First-principles data

cubic Sc2W3O12 (space group Ia-3d, cubic)
functional: r2SCAN meta-GGA
flatness of the crystal's equilibrium form: 1
Wulff shape elongation: 1
sphericity Ψ of the equilibrium particle shape: 0.93

TlLa4AlTiTa4O20 (space group P21)
functional: r2SCAN meta-GGA
flatness of the crystal's equilibrium form: 1.68
proportion of the equilibrium particle surface occupied by the dominant facet type: 38 %
⟨γ⟩_Wulff: 0.86 J/m²

HgPo (space group F-43m), face: (1 0 0)
functional: r²SCAN+rVV10
flatness of the crystal's equilibrium form: 1
Wulff shape elongation: 1

LiAl7O2N6 (space group Pbam)
functional: r2SCAN meta-GGA
flatness of the crystal's equilibrium form: 4.33
proportion of the equilibrium particle surface occupied by the dominant facet type: 69 %